Computed values

LAK on r2SCAN geometries predicts that an O atom (bonded to 1 In and 2 Ga; 3.58 Å from the defect) at an O vacancy (charge +2; the missing O was bonded to 1 In, 1 Ga and 2 Zn; nearest metals Ga at 2.0 Å, Zn at 2.1 Å, Zn at 2.2 Å, In at 2.4 Å and Ga at 3.5 Å) in am-InGaZnO₄ (remark: such values missed their lab check; a learned potential made the glass) has a C_Q(¹⁷O) of 4.64 MHz.
LAK on r2SCAN geometries gives an O atom (bonded to 1 In, 1 Ga and 1 Zn at 1.80 to 2.15 Å) in non-crystalline In–Ga–Zn oxide with [In]:[Ga]:[Zn] = 2:2:1 (melt-quench model no. 7, without defects) (remark: such values missed their lab check; a learned potential made the glass; the sign means little, as η is near 1) a C_Q(¹⁷O) of 4.45 MHz.
LAK on r2SCAN geometries predicts that an O atom (bonded to 3 In; 2.83 Å from the defect) at an O vacancy (charge 0; the missing O was bonded to 4 In; nearest metals In at 2.2 Å, In at 2.2 Å, In at 2.4 Å, In at 2.4 Å and In at 3.1 Å) in non-crystalline In–Ga–Zn oxide with [In]:[Ga]:[Zn] = 4:2:3 (remark: such values missed their lab check; a learned potential made the glass) has a C_Q(¹⁷O) of 4.56 MHz.
LAK on r2SCAN geometries gives an O atom (bonded to 2 Ga and 1 Zn; to 2 Ga without the defect; 3.07 Å from the defect) at interstitial H (charge -1; as H on metal; nearest metals Zn at 1.6 Å, Ga at 2.6 Å, Zn at 2.6 Å, Zn at 3.0 Å and Ga at 3.1 Å) in amorphous gallium-zinc oxide (1:1 Ga:Zn) (remark: such values missed their lab check; a learned potential made the glass; usually not the lowest form at this charge; the sign means little, as η is near 1) a C_Q(¹⁷O) of 4.60 MHz.
LAK on r2SCAN geometries gives an O atom (bonded to 3 Ga; 3.25 Å from the defect) at interstitial H (charge -1; as a hydroxyl; nearest metals Ga at 2.4 Å, Ga at 2.4 Å, Ga at 2.5 Å, Ga at 2.8 Å and Ga at 3.2 Å) in am-Ga₂O₃ (remark: such values missed their lab check; a learned potential made the glass; metals trap two of the electrons, and in HSE06 such forms are almost never as stable as charge +1; includes a lasting rearrangement of the glass) a C_Q(¹⁷O) of 6.00 MHz.